Simulation summary

According to HSE06 hybrid DFT, interstitial H near the interface of SiO2 on relaxed Si0.25Ge0.75(001) (depth of 1.5 Å in amorphous SiO2 from interface 2, 1 O neighbor(s) in charge state +1, 1 Si neighbor(s) in charge state -1) (remark: one site in one model; the H stays a proton, with its electrons on the stack's own atoms; its depth differs with its charge; this method missed its lab check; includes rebonding) has an ET,vert(0→-1) − EV(Si0.25Ge0.75) of 0.93 eV, an E_relax after vertical transition (0 → -1) of 0.32 eV and a total mass-weighted displacement, 0/-1 of 11.8 amu^½ Å.